We ran r²SCAN+U on YVW2O8 [P2/c] and found that its saturation magnetization is 0.33 T.